1. cubic perovskite CaCsCl₃ (space group Pm3̄m, No. 221), using the r2SCAN-rVV10 relaxed structure: G0W0 and the Bethe-Salpeter equation, for the lowest exciton, which may be dark or indirect (remark: estimated for the indirect exciton, with the direct one at 7.95 eV) calculated opt. band gap 7.74 eV
2. orthorhombic PdK₂Se₁₀ (space group Pbam, No. 55), using the r2SCAN-rVV10 relaxed structure: G0W0 and the Wannier-Mott model, for the lowest exciton, which may be dark or indirect (remark: with the binding by the Wannier–Mott model) calculated opt. band gap 1.65 eV
3. monoclinic ZnCs₂Ge₃S₈ (space group P2₁/c, No. 14), using the r2SCAN-rVV10 relaxed structure: G0W0 and the Bethe-Salpeter equation, for the lowest exciton, which may be dark or indirect (remark: it relaxed far from the starting structure; estimated for the indirect exciton, with the direct one at 3.49 eV) calculated opt. band gap 3.40 eV [measured: ZnCs2Ge3S8 (phase not stated): band gap 3.32 eV]
4. CsCl-type CsI (space group Pm-3m), on the r2SCAN+rVV10 structure: r²SCAN+rVV10 with independent particles and HSE06's gap, where absorption reaches 1 per μm (remark: by direct transitions alone, 0.09 eV above the indirect gap) calculated opt. band gap 5.06 eV [measured: band gap 6.1 eV (300 K, Tl-activated scintillator)]